Task: estimate the B3LYP-D4/C-PCM with 12 explicit outer waters result for aqueous [MoO(C6H4O2)(C6H5O2)2] (octahedral, singlet, ligand bound by 4 phenolic O and 1 phenolic OH, protonated at coordinated phenolic O and phenolic O; ligand, in any protonation state: catecholate).
Answer: mean interatomic distance from Mo to the ligand's phenolic O 1.937 Å, mean bond length from Mo to the ligand's phenolic OH 2.437 Å, average Mo=O bond length 1.696 Å, number of hydrogen bonds donated to outer-sphere water molecules 1 and n$_{HB}$ accepted from outer-shell waters 5